DFT results

crystal	symmetry	system	theory	result
Yb3Cu4Si4	Immm	-	r²SCAN	principal EFG component V_zz at the Cu site -2.02 ×10²¹ V/m²; EFG asymmetry (Cu) 0.68; magnitude of C_Q(Cu) 10.8 MHz; highest nuclear quadrupole resonance frequency of copper 5.78 MHz
C16H14CoN4O2S2	P-1, no. 2	-	r2SCAN+rVV10	magnetic moment 0.0 μB per atom
barium lanthanum sulfide (Ba4LaS5)	I4/m, no. 87	-	r2SCAN+rVV10	L* (CIELAB colour) 38; CIELAB a* (+ red, − green) -3; colour coordinate b* -12; chroma (C*_ab) 12
Mg3Ru2CuSn3 intermetallic	P-62m, no. 189	recoil-free γ-ray resonance absorption by ruthenium-99	r²SCAN	Ru IS vs. Ru metal -0.68 mm/s; Ru Mössbauer quadrupole coupling constant e²qQ 0.53 mm/s; principal EFG component V_zz at the Ru site 6.82 ×10²¹ V/m²; EFG asymmetry (Ru) 0.00